Within MACE-MPA-0 (machine-learned potential), MnNiSn in No. 194 is found to have a Voigt–Reuss–Hill shear modulus of 32.67 GPa, a VRH-averaged elastic modulus E of 89.11 GPa, a C11 of 178.2 GPa, a C12 of 138.5 GPa, a C13 of 48.07 GPa and a C33 of 173.2 GPa.